DFT results

Task: estimate the r2SCAN result for AlPO4 (P21/c).
Answer: mass density 3.23 g/cm³, E_compound − E_competing phases 42 meV per atom and cohesive energy per atom 5.87 eV atom⁻¹
In experiments on AlPO4 (berlinite, P3121), the density is 2.64 g/cm³.

Q: What does r2SCAN give for CMn₃Nb₃ (I4₁md)?
A: The maximum local moment m_max is 3.36 μB, the μ_0M_s is 0.26 T, the abs(P(E_F)) is 11 % and the FM stabilisation energy against the most favourable competing order is -135 meV per magnetic atom.

Task: estimate the r²SCAN+U result for BaCl₆Ni₂ (Pbcn).
Answer: maximum local moment m_max 1.69 μB, μ_0M_s 0.00 T and FM stabilisation energy against the most favourable competing order -14 meV per magnetic atom

Q: What does r2SCAN give for Al₅MgPt₃ (Imm2)?
A: The net spin moment is 0.00 μ_B/atom.